Computed values

Q: What does PBE give for Si<sub>3</sub>P<sub>4</sub> (P6<sub>3</sub>/m)?
A: The ΔH<sub>f</sub> is 0.07 eV atom⁻¹.

Q: What does EAM (force field) give for ordered W<sub>0.5</sub>Mo<sub>0.5</sub> (R3) (+0.5% strain applied along the [1-100] axis)?
A: The ΔE vs. the undeformed cell is 0.390 meV/atom and the longitudinal stress in uniaxial tension (+) or compression (−) is 1.508 GPa.